{"formula": "BaAl2Ge2", "sg": "Pnma", "xc": "r2SCAN+rVV10", "incompressibility [GPa]": 60}
{"formula": "hexagonal ZrRuSi", "sg": "No. 189", "case": "(20-21) surface plane", "xc": "DFT-r2SCAN", "vacuum work function [eV]": 4.16}
{"formula": "triclinic CuC6N5H4", "sg": "No. 2", "xc": "r2SCAN+rVV10", "incompressibility [GPa]": 24}
{"formula": "monoclinic Na2AuSb2", "sg": "No. 12", "xc": "r2SCAN+rVV10", "mass density [g/cm³]": 6.27, "formation energy ΔEcp relative to the most competing phases [meV/atom]": 18, "cohesive energy Ec [eV/atom]": 2.73, "total density of states (TDOS) at EF [per eV per atom]": 0.30}
{"formula": "face-centered cubic lead", "case": "(111) surface plane", "xc": "DFT-r2SCAN", "γ_surf [J m⁻²]": 0.32, "lab value": "Pb (Fm-3m): mean surface energy = 0.56 J/m² (generally measured just below melting point)"}
{"formula": "trigonal ZrSn2O6", "sg": "No. 162", "case": "point defect V_Zr[0]", "xc": "DFT-r2SCAN", "net magnetic moment of the vacancy supercell relative to the pristine supercell [μ_B]": 2}
{"formula": "trigonal Hf2(CN2)N2", "sg": "No. 164", "case": "point defect In_Hf", "xc": "the study of a defect (r2SCAN, along one configuration coordinate)", "full width at half maximum of the defect emission at 300 K [eV]": 0.54, "defect Huang-Rhys factor S": 15.6}
{"formula": "SrSnS3", "sg": "Pnma", "xc": "DFT-HSE06", "theoretical bandgap energy [eV]": 1.58}
{"formula": "monoclinic Na2MnO3", "sg": "No. 12", "xc": "r2SCAN+rVV10", "incompressibility [GPa]": 120}
{"formula": "triclinic Hf3ZrO8", "sg": "No. 2", "case": "point defect Al_i", "xc": "r2SCAN, against HSE06's band edges", "energy separation between the deepest defect level and the nearest band edge [eV]": 1.24}
{"formula": "hexagonal calcium zinc oxysulfide", "sg": "No. 186", "case": "point defect K_Ca", "xc": "the study of a defect (r2SCAN, along one configuration coordinate)", "full width at half maximum of the defect emission at 300 K [eV]": 0.47, "defect Huang-Rhys factor S": 18.7}
{"formula": "TaNiB", "sg": "Cmcm", "xc": "DFT-r2SCAN", "modulus of elasticity in shear [GPa]": 165, "Young's modulus of elasticity [GPa]": 412}